r²SCAN gives an As dangling bond with mixed Al/Ga/In back bonds (one of each) near the As-terminated In₀.₅Ga₀.₅As(001)/Al₂O₃ interface (1.0 Å into the In0.5Ga0.5As from interface 2, the lower As-terminated (001) face of In0.5Ga0.5As against Al2O3, total charge -1, reaction: As-H → bare As + H in a nearby bond) (remark: one path at one site in one model; the bonds that change differ from those named; only H's modes are counted, with one too many at the saddle; not checked against measurements) a ΔZPE of the forward barrier for H of -0.063 eV, a change in forward barrier height due to zero-point energy, deuterated of -0.045 eV, a zero-point vibrational energy correction to the reverse activation barrier, ordinary hydrogen (¹H) of -0.066 eV, a zero-point energy correction to the reverse barrier for deuterium of -0.046 eV, a reaction-energy shift from zero-point motion for ¹H of 0.002 eV and a difference in zero-point energy between products and reactants, with deuterium of 0.001 eV. r²SCAN gives a C dangling bond on a C adatom above a second-layer C, back-bonded to three Si, near the interface of nitrided SiO₂ with the polar (0001) and (000-1) faces of 4H-SiC (0.5 Å into the amorphous SiO2 from interface 1, the Si face, (0001), of 4H-SiC against nitrided SiO2, total charge -1, reaction: C-H + H in a bond of the channel → bare C + H2) (remark: one path at one site in one model; the bonds that change differ from those named; a lower spin state wasn't relaxed; only H's modes are counted; the same calculation in HSE06 missed its lab check) a ΔZPE of the forward barrier for H of -0.213 eV, a change in forward barrier height due to zero-point energy, deuterated of -0.151 eV, a zero-point vibrational energy correction to the reverse activation barrier, ordinary hydrogen (¹H) of -0.050 eV, a zero-point energy correction to the reverse barrier for deuterium of -0.035 eV, a reaction-energy shift from zero-point motion for ¹H of -0.163 eV and a difference in zero-point energy between products and reactants, with deuterium of -0.115 eV.